Simulation summary

Crystal; Case; Method; Total IAO charge of the explicit outer hydration shell [e]
[Co(C6H5O)(H2O)5]+ in aqueous media; "octahedral, quartet, ligand bound by 1 phenolic O; ligand, in any protonation state: phenolate"; ωB97M-V/SMD//B3LYP-D4 with 12 explicit outer waters; 0.19
[TiF6]³⁻ anion in water; octahedral, S = 1/2; ωB97M-V/SMD//B3LYP-D4 with 12 explicit outer waters; -0.69
aqueous [WO2(H3SiO4)2(H2O)2]; "octahedral, singlet, ligand bound by 2 O, protonated at O ×6; ligand, in any protonation state: silicate"; ωB97M-V/SMD//B3LYP-D4 with 12 explicit outer waters; 0.17
aqueous [Co(CH3S)(H2O)5]⁺; "octahedral, quartet, ligand bound by 1 thiol S; ligand, in any protonation state: methanethiolate"; ωB97M-V/SMD//B3LYP-D4 with 12 explicit outer waters; 0.28